According to r2SCAN+rVV10, Al8Cr7Se20 (C2/m) has a volume of 22.6 Å³/atom.
At the HSE06 level, ordered BeTe0.25S0.75 (Pmn21, no. 31) shows a complexity factor of the holes in HSE06 of 1.2, a hole mass in HSE06, in the lightest direction of 0.31 mₑ, a hole mass in HSE06, in the heaviest direction of 1.32 mₑ, a least vertical distance from the holes' band to the next, near its edge, in HSE06 of 0.17 eV, an assured complexity factor of the holes in HSE06 of 1.2 and an assured density-of-states mass of the holes in HSE06 of 0.72 mₑ.
At the r2SCAN level, N7 Ti6 (P-3m1, no. 164) shows a volume of 9.5 Å³/atom.
At the r2SCAN level, Li2 Na1 O12 Si4 V1 (P-1, no. 2) shows a shear modulus of 33 GPa and a Young's modulus of 84 GPa.